At the optB88-vdW//r2SCAN+rVV10 level, HfCl4 adsorbed on a full inhibitor layer of ethanol (bound by EtOH → C2H5O* + ½ H2; 6.7 per nm²), less one molecule per cell, on pristine W(110) (surface cell area 1.48 nm²) (remark: not checked against measurements; it binds more strongly between the inhibitors; the reference layer relaxed to a lower form) shows a molecular ΔE_ads (negative for binding) of -0.50 eV. At the rev-vdW-DF2 level, Ta(NtBu)(NEt2)3 adsorbed on bare Ir(111) (coverage 0.63 per nm², intact) shows a closest bonding distance of adsorbate Ta to surface Ir of 2.56 Å. At the RPBE level, the point defect Ti_{Mo} in MoSi2 [I4/mmm] (remark: not checked against measurements) shows a defect formation energy relative to the lowest-energy Ti site at the Mo-rich limit where a native defect becomes spontaneous of 2.84 eV, a defect formation energy relative to the lowest-energy Ti site at the Si-rich limit where a native defect becomes spontaneous of 0.00 eV and a relative formation energy of Ti (most stable site = 0) at chemical potentials midway between the two limits of 0.00 eV. According to optB88-vdW//r2SCAN+rVV10, the reaction Ta(NtBu)(NMe2)3 → C10H26N4Ta* + H* (by C-H scission; Ta(NtBu)(NMe2)3 = (tert-butylimido)tris(dimethylamido)tantalum) at a full inhibitor layer of (dimethylamino)trimethylsilane (bound by SiMe3(NMe2) → SiC5H14N* + ½ H2; 1.9 per nm²) on pristine Ru(0001) (surface cell area 1.57 nm²) (remark: not checked against measurements; an unconfirmed saddle; the inhibitors move aside, over an unknown barrier) has a saddle-point energy relative to the isolated reactants of 0.52 eV, a ΔE‡ (from the adsorbed state) of 1.18 eV and a change in transition-state energy on inhibition, inhibited minus uninhibited, most favourable site on each surface of 3.19 eV. At the r2SCAN+rVV10 level, the etch step (*O)3Si(CH3) + HF(g) → (*O)2SiF(CH3) + *OH (HF breaking the Si-O back bond) on α-cristobalite SiO2(101) with 4.9 single silanols per nm² (1.63 nm² cell) shows a Si-F distance at the transition state (a bond that the reaction forms) of 1.90 Å, a O-H distance at the transition state (a bond that the reaction forms) of 1.06 Å, a scissile F–H bond length in the transition structure of 1.35 Å, a scissile Si–O bond length in the transition structure of 1.81 Å and a lower limit of the transition-state imaginary vibrational frequency of 335 cm^-1. According to HSE06 on r2SCAN geometries, a Zn atom (bonded to 4 O; 3.05 Å from the defect) at interstitial H (charge -1; as H on metal; nearest metals Zn at 1.7 Å, Ga at 1.7 Å, Zn at 2.9 Å, Zn at 3.0 Å and In at 3.3 Å) in In-Ga-Zn oxide (amorphous, 1:1:2 metal atomic ratio) (remark: such values missed their lab check; a learned potential made the glass; usually not the lowest form at this charge; includes a lasting rearrangement of the glass) has a C_Q(⁶⁷Zn) of 33.3 MHz. According to DD-r2SCAN + one-dimensional multiphonon theory with HSE06 coupling, the point defect V_{Zn} in InGaZnO4 [P2/m] (cation-ordered structure, total magnetic moment 1 μB for q = -1 and 0 μB for q = -2) (remark: one charge is never the lowest (negative U); the carrier changes its orbital on the way; such values missed their lab check badly, and real capture can be far faster) has an electron trapping cross-section at 300 K, direct multiphonon mechanism, trap charge -1 before capture of 3e-19 cm². At the HSE06 on r2SCAN+rVV10 geometries level, antipolar Pbca ZrO2 co-doped with 12.5% Al and 6.25% Ti on the cation sublattice and charge-compensated by 3.12% vacancies on the O sublattice (stress-free, Zr26Al4Ti2O62 SQS supercell, one configuration) (remark: not checked against measurements) shows a calculated band gap E_g (counting any defect levels) of 4.47 eV. According to rev-vdW-DF2//r2SCAN+rVV10, the reaction Hf(NMe2)4 → Hf(NMe2)3* + NMe2* (Hf(NMe2)4 = tetrakis(dimethylamido)hafnium) at a full inhibitor layer of bis(dimethylamino)dimethylsilane (bound by SiMe2(NMe2)2 → SiC6H17N2* + ½ H2; 2.0 per nm²) on bare Mo(110) (1.54 nm² cell) (remark: not checked against measurements; from a constrained structure, not a true saddle; the inhibitors move aside, over an unknown barrier) has a saddle-point energy relative to the isolated reactants of 3.47 eV, a ΔE‡ (from the adsorbed state) of 4.03 eV and a change in transition-state energy on inhibition, inhibited minus uninhibited, most favourable site on each surface of 6.21 eV. According to HSE06 on r2SCAN geometries, an O atom (bonded to 3 In; 2.62 Å from the defect) at interstitial H (charge -1; as H on metal; nearest metals In at 2.0 Å, Ga at 2.1 Å, In at 2.2 Å, Ga at 2.6 Å and Ga at 3.0 Å) in In-Ga-Zn oxide (amorphous, 2:2:1 metal atomic ratio) (remark: such values missed their lab check; a learned potential made the glass; usually not the lowest form at this charge) has a C_Q(¹⁷O) of 5.25 MHz. According to r2SCAN with HSE06 band edges, the point defect Mn_{Hf} in HfO2 [Pca21] (growth conditions chosen to minimise the dopant's formation energy, chemical potentials of -2.88 eV (Mn) and -8.03 eV (Hf) referenced to the elements) (remark: not checked against measurements) has a formation energy (charge +1, Fermi level at VBM) of 0.72 eV, a formation energy (charge 0, Fermi level at VBM) of 1.53 eV, a formation energy (charge -1, Fermi level at VBM) of 3.76 eV, a formation energy (charge -2, Fermi level at VBM) of 6.75 eV, a formation energy (charge -3, Fermi level at VBM) of 12.85 eV and a midgap formation energy of 0.67 eV. At the ωB97M-V//ωB97X-D3(BJ) level, the gas-phase dissociation PCl2(NEtMe) → PCl2 + NEtMe (remark: not checked against measurements) shows a bond dissociation energy at 0 K of 3.11 eV.